Within r2SCAN+rVV10, C₁₈H₁₀F₁₂I₂N₂ (#2) is found to have an electrons per atom (filled shells, I 5p) of 4.8, a band centre from the valence band top (filled shells, I 5p) of -0.95 eV, an electrons per atom (filled shells, F 2p) of 5.2 and a band centre from the valence band top (filled shells, F 2p) of -6.23 eV. AuRhSr₆Ba₂ (#225) was studied in DFT-r2SCAN, where its electrons per atom (filled shells, Ba 5p) equals 6.0, its band centre from the Fermi level (filled shells, Ba 5p) equals -14.93 eV, its electrons per atom (filled shells, Rh 4d) equals 9.2, its band centre from the Fermi level (filled shells, Rh 4d) equals -1.67 eV, its electrons per atom (filled shells, Au 5d) equals 9.9 and its band centre from the Fermi level (filled shells, Au 5d) equals -4.69 eV. Pd₂FeV (#123) was studied in DFT-r2SCAN, where its electrons per atom (filled shells, V 3d) equals 3.8, its band centre from the Fermi level (filled shells, V 3d) equals -1.95 eV, its electrons per atom (filled shells, Fe 3d) equals 6.5, its band centre from the Fermi level (filled shells, Fe 3d) equals -3.46 eV, its electrons per atom (filled shells, Pd 4d) equals 9.3 and its band centre from the Fermi level (filled shells, Pd 4d) equals -3.76 eV. Within DFT-r2SCAN, Rh₂FeV (#139) is found to have an electrons per atom (filled shells, V 3d) of 3.8, a band centre from the Fermi level (filled shells, V 3d) of -2.10 eV, an electrons per atom (filled shells, Fe 3d) of 6.5, a band centre from the Fermi level (filled shells, Fe 3d) of -3.40 eV, an electrons per atom (filled shells, Rh 4d) of 8.3 and a band centre from the Fermi level (filled shells, Rh 4d) of -3.03 eV. Within DFT-r2SCAN, PtLaF₇ (#14) is found to have an electrons per atom (filled shells, La 5d) of 0.9, a band centre from the valence band top (filled shells, La 5d) of -3.70 eV, an electrons per atom (filled shells, La 4f) of 0.2, a band centre from the valence band top (filled shells, La 4f) of -2.90 eV, an electrons per atom (filled shells, Pt 5d) of 7.3 and a band centre from the valence band top (filled shells, Pt 5d) of -3.13 eV. Within r2SCAN+rVV10, C8H16Cl2N2OPtS (P-1) is found to have an electrons per atom (filled shells, C 2p) of 3.0, a band centre from the valence band top (filled shells, C 2p) of -5.18 eV, an electrons per atom (filled shells, O 2p) of 4.8, a band centre from the valence band top (filled shells, O 2p) of -3.67 eV, an electrons per atom (filled shells, S 3p) of 2.4 and a band centre from the valence band top (filled shells, S 3p) of -6.77 eV. Within r2SCAN+U, FeNiO₃ (#146) is found to have an electrons per atom (filled shells, Ni 3d) of 8.2, a band centre from the valence band top (filled shells, Ni 3d) of -2.74 eV, an electrons per atom (filled shells, Fe 3d) of 5.7, a band centre from the valence band top (filled shells, Fe 3d) of -5.57 eV, an electrons per atom (filled shells, O 2p) of 5.1 and a band centre from the valence band top (filled shells, O 2p) of -3.24 eV. Within r2SCAN+rVV10, ScAuLa₂Te₅ (#36) is found to have an electrons per atom (filled shells, La 5d) of 1.9, an electrons per atom (filled shells, La 4f) of 0.2, a band centre from the valence band top (filled shells, La 4f) of -2.10 eV, an electrons per atom (filled shells, Au 5d) of 9.7, a band centre from the valence band top (filled shells, Au 5d) of -4.76 eV and an electrons per atom (filled shells, Sc 3d) of 1.8. C₂₂H₂₈N₂NiO₁₀ (#2) was studied in r2SCAN+rVV10, where its electrons per atom (filled shells, C 2p) equals 2.7, its band centre from the valence band top (filled shells, C 2p) equals -5.26 eV, its electrons per atom (filled shells, O 2p) equals 4.8 and its band centre from the valence band top (filled shells, O 2p) equals -4.31 eV. Within DFT-r2SCAN, Ga₃Zn₂Ag₆ (#166) is found to have an electrons per atom (filled shells, Ga 4p) of 2.2 and a band centre from the Fermi level (filled shells, Ga 4p) of -4.02 eV. Within DFT-r2SCAN, MgInGa6 (P4/mmm) is found to have an electrons per atom (filled shells, In 5s) of 1.1, a band centre from the Fermi level (filled shells, In 5s) of -4.76 eV, an electrons per atom (filled shells, In 5p) of 1.7, a band centre from the Fermi level (filled shells, In 5p) of -4.85 eV, an electrons per atom (filled shells, Ga 4s) of 1.3 and a band centre from the Fermi level (filled shells, Ga 4s) of -5.36 eV. Pd₂NiCa₈ (#8) was studied in DFT-r2SCAN, where its electrons per atom (filled shells, Ni 3d) equals 9.2, its band centre from the Fermi level (filled shells, Ni 3d) equals -1.34 eV, its electrons per atom (filled shells, Pd 4d) equals 9.7 and its band centre from the Fermi level (filled shells, Pd 4d) equals -3.00 eV. AlGaZnTe₃Se (#1) was studied in r2SCAN+rVV10, where its electrons per atom (filled shells, Te 5s) equals 1.7, its band centre from the valence band top (filled shells, Te 5s) equals -10.85 eV, its electrons per atom (filled shells, Te 5p) equals 4.5, its band centre from the valence band top (filled shells, Te 5p) equals -2.27 eV, its electrons per atom (filled shells, Se 4p) equals 4.7 and its band centre from the valence band top (filled shells, Se 4p) equals -2.87 eV. C12H14ClN4O7Re (P-1) was studied in r2SCAN+rVV10, where its electrons per atom (filled shells, N 2p) equals 3.5, its band centre from the valence band top (filled shells, N 2p) equals -5.08 eV, its electrons per atom (filled shells, H 1s) equals 0.6, its band centre from the valence band top (filled shells, H 1s) equals -5.25 eV, its electrons per atom (filled shells, Cl 3p) equals 1.4 and its band centre from the valence band top (filled shells, Cl 3p) equals -7.91 eV. Eu₂KCsI₆ (#38) was studied in r2SCAN+rVV10, where its electrons per atom (filled shells, Cs 5p) equals 6.0, its band centre from the valence band top (filled shells, Cs 5p) equals -9.96 eV, its electrons per atom (filled shells, K 3p) equals 6.0, its band centre from the valence band top (filled shells, K 3p) equals -15.81 eV, its electrons per atom (filled shells, Eu 5d) equals 1.3 and its electrons per atom (filled shells, Eu 4f) equals 7.0. Within r2SCAN+rVV10, KLiAg2I4 (I222) is found to have an electrons per atom (filled shells, K 3p) of 6.0, a band centre from the valence band top (filled shells, K 3p) of -13.85 eV, an electrons per atom (filled shells, Ag 4d) of 9.9, a band centre from the valence band top (filled shells, Ag 4d) of -3.59 eV, an electrons per atom (filled shells, I 5p) of 5.6 and a band centre from the valence band top (filled shells, I 5p) of -2.39 eV. Within r2SCAN+rVV10, C7H16AgN3O4 (P-1) is found to have an electrons per atom (filled shells, Ag 4d) of 9.8, a band centre from the valence band top (filled shells, Ag 4d) of -2.02 eV, an electrons per atom (filled shells, C 2p) of 2.9, a band centre from the valence band top (filled shells, C 2p) of -4.87 eV, an electrons per atom (filled shells, O 2p) of 4.5 and a band centre from the valence band top (filled shells, O 2p) of -3.17 eV. Within DFT-r2SCAN, Au₁₂Cu₃Mn (#123) is found to have an electrons per atom (filled shells, Mn 3d) of 5.4, a band centre from the Fermi level (filled shells, Mn 3d) of -3.77 eV, an electrons per atom (filled shells, Cu 3d) of 9.8, a band centre from the Fermi level (filled shells, Cu 3d) of -2.29 eV, an electrons per atom (filled shells, Au 5d) of 9.7 and a band centre from the Fermi level (filled shells, Au 5d) of -4.70 eV. Within r2SCAN+U, TiMnO₄ (#119) is found to have an electrons per atom (filled shells, Mn 3d) of 4.7, a band centre from the valence band top (filled shells, Mn 3d) of -3.91 eV, an electrons per atom (filled shells, Ti 3d) of 1.9, a band centre from the valence band top (filled shells, Ti 3d) of -3.42 eV, an electrons per atom (filled shells, O 2p) of 4.9 and a band centre from the valence band top (filled shells, O 2p) of -2.66 eV. Within DFT-r2SCAN, AgCuSc (#129) is found to have an electrons per atom (filled shells, Sc 3d) of 2.0, a band centre from the Fermi level (filled shells, Sc 3d) of -2.00 eV, an electrons per atom (filled shells, Cu 3d) of 9.7, a band centre from the Fermi level (filled shells, Cu 3d) of -3.22 eV, an electrons per atom (filled shells, Ag 4d) of 9.8 and a band centre from the Fermi level (filled shells, Ag 4d) of -5.29 eV. UInCaCl₆ (#163) was studied in r2SCAN+U, where its electrons per atom (filled shells, In 5s) equals 2.0, its band centre from the valence band top (filled shells, In 5s) equals -3.37 eV, its electrons per atom (filled shells, In 5p) equals 0.6, its electrons per atom (filled shells, U 6d) equals 1.6, its electrons per atom (filled shells, U 5f) equals 3.2 and its band centre from the valence band top (filled shells, U 5f) equals -0.06 eV. Within DFT-r2SCAN, MgAlF5·2H2O (Imma) is found to have an electrons per atom (filled shells, F 2p) of 5.7 and a band centre from the valence band top (filled shells, F 2p) of -2.82 eV. C₃₂H₁₆CuF₁₂N₈Sb₂ (#2) was studied in r2SCAN+rVV10, where its electrons per atom (filled shells, C 2p) equals 2.6, its band centre from the Fermi level (filled shells, C 2p) equals -5.42 eV, its electrons per atom (filled shells, N 2p) equals 3.6, its band centre from the Fermi level (filled shells, N 2p) equals -4.71 eV, its electrons per atom (filled shells, H 1s) equals 0.7 and its band centre from the Fermi level (filled shells, H 1s) equals -6.00 eV. Within DFT-r2SCAN, Rh₂Ni₂Y₃Si₄ (#71) is found to have an electrons per atom (filled shells, Si 3p) of 3.0 and a band centre from the Fermi level (filled shells, Si 3p) of -3.23 eV.